Q: What does r2SCAN give for the (11-20) surface of W2CSi (space group P-6m2) (7.4 Å film)?
A: The density of states N(E) averaged over approximately EF ± 0.2 eV is 0.440 states/eV per atom.

Task: estimate the LDA result for Cd1 Mg6 Se8 Zn1 (space group Cmmm).
Answer: calculated E_gap (HOMO-LUMO) 0.189 eV

Task: estimate the r2SCAN result for As substituting for Ge (site 4 of 5) in Sn3Ge5 (space group Pmc21) (5% As).
Answer: density of states N(E) averaged over approximately EF ± 0.4 eV 0.106 states/eV per atom

Q: What does PBE give for neutral V_{S} (site 1 of 2) in a sheet of S2 Se1 Te1 Zr2 (36-site supercell) (remark: doubtful)?
A: The work function Φ is 4.71 eV.